Simulation summary

According to PBE0-D3(BJ)//ωB97X-D3(BJ), the gas-phase dissociative electron attachment e⁻ + Pd(hfac) → Pd + hfac⁻ (hfac: hexafluoroacetylacetonato) (remark: not checked against measurements) has a thermodynamic threshold (T = 0 K) of -0.96 eV.
At the CCSD(T)//ωB97X-D3(BJ) level, the gas-phase dissociation HfF2(NH3) → HfF(NH3) + F (remark: not checked against measurements; the spin-orbit correction may lower a closed shell slightly too much) shows a bond dissociation energy at 0 K of 6.79 eV.
At the binary-encounter-Bethe (BEB) theory on Hartree-Fock orbitals with an ωB97M-V threshold level, gaseous Mo(CO)3(PH3) (name: tricarbonyl(phosphine)molybdenum) (remark: not checked against measurements; Hartree-Fock's electronic state may differ from DFT's) shows a ⟨σ_ion v⟩ for Maxwellian electrons at kT_e = 2 eV of 1.1e-15 m³/s, a ⟨σ_ion v⟩ for Maxwellian electrons at kT_e = 3 eV of 6e-15 m³/s, a ⟨σ_ion v⟩ for Maxwellian electrons at kT_e = 5 eV of 2.9e-14 m³/s and a ⟨σ_ion v⟩ for Maxwellian electrons at kT_e = 10 eV of 1.3e-13 m³/s.
According to r2SCAN+rVV10, a loss peak (mostly the bend of OH bonded to Hf and Si) in the infrared difference spectrum (after less before, reacting groups only, field normal to the surface, 20 cm-1 line width) of the step O-HfCl3* + H2S → O-HfCl2(SH)* + HCl (earlier: HfCl4 binds at O-H and loses Cl as HCl) on α-cristobalite SiO2(101) with 4.9 single silanols per nm² (1.6 nm² cell) (remark: not checked against measurements; the product may have lower forms) has a per-cell reduction in infrared intensity I_IR, from peak height as a single-line equivalent of 100 km/mol.
At the r2SCAN+rVV10 level, Bi_5/c-TaN(100) (clean surface, distorted cubic substrate) (unreacted with the surface) (remark: this method missed its lab check; a larger cell may hold a lower, longer shape; the slab's magnetism may be an artefact; a soft, vacancy-free slab, unlike the real crystal) shows an energy of the heaped or upright form less the flat-lying form of 0.71 eV.
According to r2SCAN+rVV10, charge-compensated Lu-doped tetragonal ZrO2 (P42/nmc) with Lu on 12.5% of cation sites and vacancies on 3.12% of O sites (stress-free, one quasi-random Zr28Lu4O62 cell) has a density of 6.558 g cm⁻³ and an effective frequency of the polar phonons of 248 1/cm.
At the r²SCAN level, the coincidence interface of Ir(111) with Ti-terminated TiN(111) (matched at 16:13 surface cells, rotated by 13.9°, TiN strained by 0.8% and 0.8%) (remark: an idealized interface) shows a minimum Ir-N separation across the interface of 3.36 Å and a minimum Ir-Ti separation across the interface of 2.41 Å.
At the B2GP-PLYP-D3(BJ)//ωB97X-D3(BJ) level, gaseous AsCl2Br (name: bromodichloroarsine) shows an ionisation energy (vertical) of 10.43 eV.
According to r2SCAN+rVV10, the reaction H2(g) + Cl* → H* + HCl(g) (exchange with a surface group; the two bonds swap partners) at a surface Sn atom next to Ge on chlorine-covered germanium (001) 2×1 surface (2.56 nm² cell) (remark: not checked against measurements) has an E_a from the adsorbed state of 1.62 eV, a ΔE‡ measured from the infinitely separated reactants of 1.59 eV, an activation energy of the reverse reaction starting from the adsorbed products of 1.07 eV and an overall activation energy, largest rise from any state to a later one, with desorption included of 1.62 eV.
According to r²SCAN, H in an interstitial position (H_{i}) in ZnO (zinc monoxide) (charge +1, C3v symmetry, local vibrational mode: the 3rd highest of 3, mostly of atoms other than the defect's H, in a phonon gap) (remark: its lab check passed, but had no case like this) has a H→D isotope shift of the defect's harmonic vibrational frequency of -6.4 1/cm, a H/D wavenumber ratio in the harmonic approximation on deuteration of the defect of 1.019 and a change in harmonic vibrational frequency on ¹⁸O labelling of one ¹⁶O lying 0.97 Å from the H of the defect of -12.9 1/cm.
According to optB88-vdW//rev-vdW-DF2, the reaction Co(tmeda)(C2H5)Cl* + H* → Co(tmeda)Cl* + C2H6* on Al/Co-terminated CoAl(110) (tmeda: tetramethylethylenediamine) (remark: the same calculation in rev-vdW-DF2 missed its lab check; the program warned about an electronic state) has a reaction barrier referenced to the separately adsorbed reactants of 1.01 eV.
According to r²SCAN, a Ga atom (bonded to 4 O; 3.16 Å from the defect) at an O vacancy (charge +2; the missing O was bonded to 1 In, 1 Ga and 1 Zn; nearest metals Ga at 2.3 Å, In at 2.5 Å, Zn at 2.7 Å, Ga at 2.7 Å and Ga at 3.2 Å) in amorphous InGaZnO4 (a-InGaZnO4) (remark: such values missed their lab check; a learned potential made the glass) has a ⁷¹Ga QCC (C_Q) of -20.1 MHz and a quadrupolar asymmetry parameter η_Q of 0.44.
At the r2SCAN-D4//ωB97X-D3(BJ) level, gaseous MoCl2(CO) (name: carbonyldichloromolybdenum) (remark: a ground state's spin is unsure) shows an E_el(S = 1) − E_el(S = 2) of 0.00 eV.
At the LC-ωPBE-D3(BJ)/SMD//B3LYP-D4 level, the NH3-assisted Mo-O hydrolysis step in aqueous etching of MoO3 (modeled by the MoO2(OH)-OMoO2OH cluster) (3 further explicit waters, etchant at 1 mol/L, hydrolysis) (remark: this method missed its lab check; includes the metal's uptake of water; the metal may hold too few waters; forms with a further bridge, which can be much lower, were left out) shows a G_rel of the reactant complex (RC) at 25 °C, with the infinitely separated reactants set to zero of -63.0 kJ/mol, a Gibbs energy of the transition state relative to the separated reactants (Mo-O breaks and H transfer, 25 °C) of -26.6 kJ/mol and a free energy of the product complex with respect to the isolated reactants at 25 °C of -36.6 kJ/mol.
According to r²SCAN, Ar in an interstitial position (Ar_{i}) in monoclinic gallium sesquioxide (remark: the guest may have taken a host atom's site) has a closest argon–oxygen distance, charge state +2 of 2.57 Å.
At the PBEsol level, TiO2 (rutile phase, 8-f.u. supercell, 1 Ti replaced with Ge) ((110) film at +2% biaxial strain, space group Cm) (remark: not checked against measurements; for one orientation of the dopants) shows an ω_min of the optical phonons at Γ (24-atom cell, nonanalytic term excluded) of 35 1/cm and a highest zone-centre optical phonon frequency in the 24-atom cell without LO-TO splitting of 785 1/cm.
At the PBEsol ΔSCF on r2SCAN+rVV10 geometries level, a surface Si atom (bonded to 3 Si, and to C of the adsorbate; 0.3 Å below the adsorbate-free surface's top heavy atom) beside reacted AlMe2(OiPr) (split into C4H10AlO (on Si) and CH3 (on Si)) on unpassivated silicon (100) in the p(2×2) tilted-dimer structure (coverage 0.85 per nm²) (remark: its lab check passed, but had no case like this; other products may be lower) shows a Si 2p3/2 BE (vs. E_vac of the adsorbate-free surface, one-point calibration to experiment) of 104.52 eV and a ΔBE(Si 2p3/2) vs. the substrate peak of 0.18 eV.
At the RPBE//rev-vdW-DF2 level, BHCl2(ads) → BHCl(ads) + Cl(ads) on the Co(0001) surface (remark: not checked against measurements) shows a ΔE of reaction with adsorbates at infinite separation of -0.61 eV.
At the scalar-relativistic LDA level, the isolated neutral Rh–Os diatomic system (lowest electronic state found, relative to the separate atoms) (remark: not checked against measurements) shows an energy relative to the separated atoms at R = 0.4 Å of 7694.4 eV, an energy relative to the separated atoms at R = 0.45 Å of 5325.5 eV, an energy relative to the separated atoms at R = 0.5 Å of 3766.7 eV, an energy relative to the separated atoms at R = 0.6 Å of 2032.5 eV, an energy relative to the separated atoms at R = 0.7 Å of 1161.5 eV and an energy relative to the separated atoms at R = 0.8 Å of 673.0 eV.
According to DLPNO-CCSD(T)/CBS//B3LYP-D4 plus ωB97M-V/SMD solvation, HF2⁻-mediated Si–O bond scission in the SiO2 model cluster Si(OSiH3)F2-OSiH3 in water (3 further explicit waters, etchant at 1 mol/L, associative path) (remark: this method missed its lab check; in ωB97M-V/SMD it lies below a neighboring minimum, so is no barrier from that side) has a G(TS1) − G(separated reactants) for Si–F formation at 25 °C of 29.2 kJ/mol.
At the optB88-vdW//rev-vdW-DF2 level, the reaction MoO(OH)Cl2* → MoOCl2* + OH* on Mo(111) (remark: the same calculation in rev-vdW-DF2 missed its lab check) shows a forward barrier E_a,fwd, referenced to the adsorbed reactant of 0.41 eV.
According to detailed balance with unit sticking on rev-vdW-DF2, Ir(CH2CHCHCH2)Cp adsorbed on Ir(211) (remark: this method missed its lab check on binding energies) has a log10 k_des (s⁻¹) at 200 °C of -28.8, a log10 k_des (s⁻¹) at 300 °C of -20.5 and a log10 k_des (s⁻¹) at 400 °C of -14.6.
At the r2SCAN-D4//ωB97X-D3(BJ) level, the gas-phase abstraction reaction of H atoms with Ga(C2H5)3 to give Ga(CH3CH)(C2H5)2 and H2 (remark: the same calculation in ωB97M-V missed its lab check on activation energies) shows an enthalpy of activation at 298 K (doublet pathway, from separated reactants) of -10.7 kJ/mol.
According to r²SCAN, Sn-decorated Σ5 (210)[001] symmetric tilt GB in face-centred cubic Rh (substituting for Rh, 1.24 solute atoms per nm²) has a minimum Sn-Rh distance of 2.82 Å, a Bader charge of the Sn solute of 0.78 e and a GB expansion along the plane normal, referenced to the clean GB of 0.05 Å.